First-principles data

r²SCAN gives Rh$_{4}$Ga$_{3}$Si (I4/mmm) a states at the Fermi level per eV per atom of its element (Rh 4d) of 0.34, a states at the Fermi level per eV per atom of its element (Ga 4s) of 0.083, a states at the Fermi level per eV per atom of its element (Ga 4p) of 0.14 and a states at the Fermi level per eV per atom of its element (Si 3p) of 0.15.
r²SCAN predicts that Sr$_{2}$Pd$_{3}$As$_{5}$ (Ibam) has a states at the Fermi level per eV per atom of its element (Sr 4d) of 0.19, a states at the Fermi level per eV per atom of its element (Pd 4d) of 0.37, a states at the Fermi level per eV per atom of its element (As 4s) of 0.062 and a states at the Fermi level per eV per atom of its element (As 4p) of 0.46.
r²SCAN gives Pd$_{6}$In$_{2}$P (P$\bar{6}$2m) a states at the Fermi level per eV per atom of its element (Pd 4d) of 0.22, a states at the Fermi level per eV per atom of its element (In 5s) of 0.095, a states at the Fermi level per eV per atom of its element (In 5p) of 0.32 and a states at the Fermi level per eV per atom of its element (P 3p) of 0.43.
r²SCAN gives MnPd$_{2}$Zn (I4/mmm) a states at the Fermi level per eV per atom of its element (Mn 3d) of 0.097, a states at the Fermi level per eV per atom of its element (Pd 4d) of 0.054 and a states at the Fermi level per eV per atom of its element (Zn 3d) of 0.003.
r²SCAN predicts that Hf$_{2}$Co (C2/m) has a states at the Fermi level per eV per atom of its element (Hf 5d) of 0.65 and a states at the Fermi level per eV per atom of its element (Co 3d) of 0.51.
r²SCAN predicts that Mg$_{4}$GaSi$_{3}$ (Pmm2) has a states at the Fermi level per eV per atom of its element (Ga 4s) of 0.088, a states at the Fermi level per eV per atom of its element (Ga 4p) of 0.32 and a states at the Fermi level per eV per atom of its element (Si 3p) of 0.33.
r²SCAN gives MoRu3 (Imm2) a states at the Fermi level per eV per atom of its element (Mo 4d) of 0.91 and a states at the Fermi level per eV per atom of its element (Ru 4d) of 0.70.
r²SCAN predicts that Pt$_{2}$Ge$_{3}$ (R$\bar{3}$c) has a states at the Fermi level per eV per atom of its element (Pt 5d) of 0.16, a states at the Fermi level per eV per atom of its element (Ge 4s) of 0.034 and a states at the Fermi level per eV per atom of its element (Ge 4p) of 0.27.
r²SCAN predicts that Zr$_{3}$AuC (Cmcm) has a states at the Fermi level per eV per atom of its element (Zr 4d) of 0.72, a states at the Fermi level per eV per atom of its element (Au 5d) of 0.11 and a states at the Fermi level per eV per atom of its element (C 2p) of 0.078.
r²SCAN predicts that SrAgAu$_{2}$Ga (I$\bar{4}$m2) has a states at the Fermi level per eV per atom of its element (Sr 4d) of 0.30, a states at the Fermi level per eV per atom of its element (Ag 4d) of 0.042, a states at the Fermi level per eV per atom of its element (Au 5d) of 0.073, a states at the Fermi level per eV per atom of its element (Ga 4s) of 0.080 and a states at the Fermi level per eV per atom of its element (Ga 4p) of 0.60.
r²SCAN gives La$_{6}$Pt$_{3}$C (P2$_{1}$/c) a states at the Fermi level per eV per atom of its element (La 5d) of 0.99, a states at the Fermi level per eV per atom of its element (La 4f) of 0.087, a states at the Fermi level per eV per atom of its element (Pt 5d) of 0.12 and a states at the Fermi level per eV per atom of its element (C 2p) of 0.20.
r²SCAN gives CuNbSe2 (P63mc) a states at the Fermi level per eV per atom of its element (Cu 3d) of 0.008, a states at the Fermi level per eV per atom of its element (Nb 4d) of 0.072 and a states at the Fermi level per eV per atom of its element (Se 4p) of 0.008.
r²SCAN gives LuCd$_{3}$ (Cmcm) a states at the Fermi level per eV per atom of its element (Lu 5d) of 0.87, a states at the Fermi level per eV per atom of its element (Lu 4f) of 0.001 and a states at the Fermi level per eV per atom of its element (Cd 4d) of 0.009.
r²SCAN gives Ti3Pd4Cu2 (C2/c) a states at the Fermi level per eV per atom of its element (Ti 3d) of 1.05, a states at the Fermi level per eV per atom of its element (Pd 4d) of 0.14 and a states at the Fermi level per eV per atom of its element (Cu 3d) of 0.087.
r2SCAN+U gives Cs$_{3}$In$_{2}$PuBr$_{9}$ (C2/m) a states at the Fermi level per eV per atom of its element (In 5s) of 0.64, a states at the Fermi level per eV per atom of its element (In 5p) of 0.12, a states at the Fermi level per eV per atom of its element (Pu 6d) of 0.074, a states at the Fermi level per eV per atom of its element (Pu 5f) of 0.17 and a states at the Fermi level per eV per atom of its element (Br 4p) of 0.11.
r²SCAN predicts that Y$_{2}$Pd$_{3}$AuAl$_{4}$ (P$\bar{4}$m2) has a states at the Fermi level per eV per atom of its element (Y 4d) of 1.05, a states at the Fermi level per eV per atom of its element (Pd 4d) of 0.23, a states at the Fermi level per eV per atom of its element (Au 5d) of 0.12 and a states at the Fermi level per eV per atom of its element (Al 3p) of 0.58.